Computed values

r²SCAN+rVV10 shifted to the HSE06 gap gives monoclinic Tl2Y2PaSe6 [C2/m] a refractive index at 589 nm normal to the ab plane of 2.52, an index of refraction along a at a wavelength of 589 nm of 2.62 and a real part of the refractive index for E ∥ b at 589 nm of 2.65.

r²SCAN shifted to the HSE06 gap gives monoclinic Rb2Na2BaF7 [C2/m] a n(589 nm) at 19° from c of 2.49, a real part of the refractive index for E ∥ b at 589 nm of 0.88 and a 589 nm refractive index along an indicatrix axis inclined at 26° to a of 1.51.

r²SCAN shifted to the HSE06 gap gives orthorhombic LaAuOTe [Cmme] an index of refraction along a at a wavelength of 589 nm of 3.47, a real part of the refractive index for E ∥ b at 589 nm of 3.24 and a n (E ∥ c, λ = 589 nm) of 3.19.

r²SCAN shifted to the HSE06 gap gives orthorhombic NaSeF5 [Pnma] an index of refraction along a at a wavelength of 589 nm of 1.55, a real part of the refractive index for E ∥ b at 589 nm of 1.56 and a n (E ∥ c, λ = 589 nm) of 1.44.

r²SCAN shifted to the HSE06 gap gives trigonal Cs3AcNb2O8 [P-3m1] a refractive index for 589 nm light polarised normal to the c axis of 1.80 and a n (E ∥ c, λ = 589 nm) of 1.84.

r²SCAN+rVV10 shifted to the HSE06 gap predicts that monoclinic NdI2Br [C2/m] has a n(589 nm) at 44° from c of 2.04, a real part of the refractive index for E ∥ b at 589 nm of 2.07 and a 589 nm refractive index along an indicatrix axis inclined at 24° to a of 2.13.

r²SCAN shifted to the HSE06 gap gives weberite-type Nd3NbO7 [Pnma] an index of refraction along a at a wavelength of 589 nm of 2.09, a real part of the refractive index for E ∥ b at 589 nm of 2.15 and a n (E ∥ c, λ = 589 nm) of 2.11.

r²SCAN shifted to the HSE06 gap gives tetragonal AgBiF4 [I4_1md] a refractive index for 589 nm light polarised normal to the c axis of 1.68 and a n (E ∥ c, λ = 589 nm) of 1.70.